Task: estimate the r2SCAN result for Hf2Co3Ni4 in C2/m (-2.4% biaxial strain in the (010) plane).
Answer: computed band gap 0.00 eV

Task: estimate the PBEsol result for Ga3AlPAs3 in Pmm2 (+1.5% uniaxial strain along [100]).
Answer: computed band gap 0.95 eV

Q: What does rev-vdW-DF2 give for W2Mo2Se3Te5 in P3m1?
A: The computed band gap is 0.57 eV.

Task: estimate the PBEsol result for Y3CoScS7 in P63.
Answer: computed band gap 0.00 eV

Task: estimate the LMBJ result for Ca2MoSeO8 in I-4 (+3.6% shear strain between [110] and [001]).
Answer: computed band gap 4.72 eV

Task: estimate the HSE06 result for Ga5B2P4Sb3 in R3m.
Answer: computed band gap 0.35 eV

Task: estimate the PBE0 result for InSc4N5 in I4/m (+1.5% biaxial strain in the (001) plane).
Answer: computed band gap 2.70 eV

Task: estimate the HSE06 result for Nb2NiAl3 in P63/mmc.
Answer: computed band gap 0.00 eV